Calculated properties

## CaZn (#63), neutral H interstitial (H(i)), supercell of 24 atoms, under calcium-rich conditions
HSE06 results
remark: doubtful: it includes the strain energy of another functional's geometry
E_form: -0.31 eV

## α′-Ga2S3 (#9)
GW (G₀W₀@r²SCAN) results
calculated widest DOS gap near the Fermi level E_F: 3.360 eV
calculated E_LUMO − E_HOMO: 3.360 eV
experiment: optical gap 3.44 eV (α, monoclinic)

## Fe7Co5Ni2 (#123)
r2SCAN results
ΔH_f: -0.15 eV per atom

## Ce2Ni2Sn(0 0 1) surface (#71), 7.7-Å-thick slab
PBEsol results
magnetic moment: 0.26 μB per atom